DFT results

Crystal & Symmetry & Case & Method & Work function [eV] \\
\hline
monoclinic Sc2Au6In & C2/m & (010) face, film thickness 15.0 Å & PBEsol & 4.59 \\
orthorhombic HfCoAl2 & Cmcm & (001) face, film thickness 16.5 Å & PBEsol & 4.02 \\
hexagonal Ru5Ir & P-62m & (10-10) face, film thickness 16.2 Å & HSE06 & 4.38 \\
orthorhombic Ca3Al2Si2 & Immm & (010) face, film thickness 4.5 Å & r²SCAN+rVV10 & 2.97 \\
Ti4CuBi2 & I4/mcm & (101) surface, 10.9 Å film & r2SCAN & 3.78 \\
cubic ThNiPb & F-43m & (110) face, film thickness 11.6 Å & PBEsol & 3.58 \\
tetragonal YZn2Ga2 & I4/mmm & (100) face, film thickness 6.1 Å & vdW-DF3-opt2 & 4.42 \\
monoclinic La4GaSb & C2/c & (100) face, film thickness 12.3 Å & r²SCAN+SOC & 2.62 \\